Computed values

Al solute at a Σ27 [1-10](115) symmetric tilt GB in FCC Cu, solute at its minimum-energy site, area per solute 1.00 nm² by r²SCAN => shortest Al-Cu distance from the solute 2.54 Å, Bader charge of solute Al 1.47 e, volume of the Voronoi polyhedron around the Al solute 12.8 Å3